Calculated properties

Q: What does vdW-DF-cx give for Y2HfRh2 (No. 127) (remark: doubtful: it includes the strain energy of another functional's geometry)?
A: The enthalpy of formation is -0.66 eV per atom.

Q: What does r2SCAN-L give for Ta2MnFe (P4/mmm) (remark: doubtful: it includes the strain energy of another functional's geometry)?
A: The enthalpy of formation is -0.22 eV per atom.

Q: What does PET-OMAD-S (machine-learned potential) give for MgBeHg6S8 (No. 216)?
A: The enthalpy of formation is -0.42 eV per atom.

Task: estimate the r2SCAN result for Sc5SiSe2S2 (No. 12).
Answer: enthalpy of formation -1.79 eV per atom

Q: What does HSE06 give for Cr4SnS8 (No. 216) (remark: doubtful: it includes the strain energy of another functional's geometry)?
A: The enthalpy of formation is -0.89 eV per atom.

Task: estimate the HSE06 result for Sr5PbTe6 (P-31m).
Answer: enthalpy of formation -1.64 eV per atom

Task: estimate the r2SCAN result for Ag2GeTe3 (No. 44).
Answer: enthalpy of formation -0.09 eV per atom

Q: What does r2SCAN give for TaWMo3 (No. 107)?
A: The enthalpy of formation is -0.12 eV per atom.

Q: What does PET-MAD-S 1.6 (machine-learned potential) give for Mg5Y (No. 155)?
A: The enthalpy of formation is 0.03 eV per atom.

Q: What does SevenNet-0 (machine-learned potential) give for Ca5RhPd4 (No. 123)?
A: The enthalpy of formation is -0.61 eV per atom.

Q: What does r2SCAN+rVV10 give for hexagonal BaFeO3?
A: The enthalpy of formation is -2.32 eV per atom.

Q: What does PET-OMat-S (machine-learned potential) give for Co2Cu5 (No. 12)?
A: The enthalpy of formation is 0.08 eV per atom.

Task: estimate the LDA result for ordered Hf0.75Zr0.25S2 (No. 166) (remark: doubtful: it includes the strain energy of another functional's geometry).
Answer: enthalpy of formation -1.68 eV per atom

Task: estimate the r2SCAN-L result for an ultrathin sheet of Nb2Se (No. 129) (1 layer thick) (remark: doubtful: it includes the strain energy of another functional's geometry).
Answer: enthalpy of formation -0.55 eV per atom

Q: What does PET-OMat-S (machine-learned potential) give for CoNi2 (No. 164)?
A: The enthalpy of formation is 0.00 eV per atom.

Q: What does HSE06 give for Pd4As (P-421c) (remark: doubtful: it includes the strain energy of another functional's geometry)?
A: The enthalpy of formation is -0.46 eV per atom.